Calculated properties

CuPt-ordered InGaP$_{2}$ (R3m), pair: Ga In / PET-MAD, in a cluster expansion on structures that the potential relaxed and DFT didn't (remark: not scaled to DFT) / antisite defect fraction x$_{AS}$(1000 K) from a DFT-scaled MLFF cluster expansion: 50 % / chemical ordering energy from a cluster expansion fitted to a machine-learning potential and rescaled to DFT: -16 meV atom⁻¹